rhombohedral ZnRh4Hf2Sc (10-10) (R-3m, rhombohedral) (3.9 Å thick layer) was studied in HSE12s, where its workfunction equals 3.7 eV.
HfZrTi4N6 (Cm) was studied in AM05, where its density of electronic states g(E) within roughly 0.4 eV on either side of the Fermi level equals 0.401 states/eV per atom.
Within PBEsol, tetragonal NiPdPtCo (I-4m2, tetragonal) is found to have a net magnetic moment μ of 0.8 μB/atom.
Within HSE06, neutral interstitial vanadium in monoclinic V2BeO6 (C2, monoclinic) (36-atom supercell) (remark: doubtful: differences from other cells or methods may come from unequal k-meshes, smearings or other settings) is found to have a maximum local spin moment of 0.859 μB.